Computed values

Within DFT-HSE06, a neutral Ag vacancy (site 3 of 3) in Ca4MgAg3 (P4/mmm) (32-atom cell, from the pure elements) (remark: doubtful: it includes the strain energy of another functional's geometry) is found to have a defect formation enthalpy ΔH_f of 0.64 eV.